DFT results

With HSE06 on r2SCAN+rVV10 geometries, we obtain for vacancy-compensated Y-doped Pca2₁ Hf₀.₅Zr₀.₅O₂, Y on 6.25% of cation sites and vacancies on 1.56% of O sites (uniform cation-plane-crossing switching path through Pbcm (oxygen crosses), (111) film, ε_biax = -3%, one quasirandom Hf₁₅Zr₁₅Y₂O₆₃ cell) a calculated band gap (at the transition state) of 4.75 eV.
Calculations on t-HfO₂ (P42/nmc) with 3.12% N on the anion sites and 1.56% compensating O vacancies (per O site) (Hf₃₂O₆₁N₂ cell, energetically most favorable orientation of this phase when held to the polar phase's (001) plane at +2% equibiaxial strain) with HSE06 on r2SCAN+rVV10 geometries (remark: not checked against measurements; the tetragonal cell is distorted, and is tetragonal only on average) yield a calculated band gap (counting any defect levels) of 5.25 eV.